r2SCAN predicts that an O atom (bonded to 2 In, 1 Ga and 1 Zn; 2.61 Å from the defect) at an O vacancy (charge +2; the missing O was bonded to 3 In and 1 Ga; nearest metals In at 2.2 Å, In at 2.3 Å, Ga at 2.3 Å, In at 2.7 Å and In at 3.4 Å) in a-InGaZnO4 obtained at a quenching rate of 270 K ps⁻¹ (remark: such values missed their lab check; a learned potential made the glass; the structure isn't a minimum in HSE06) has a ¹⁷O C_Q of -1.10 MHz and a quadrupolar asymmetry parameter ηQ of 0.53.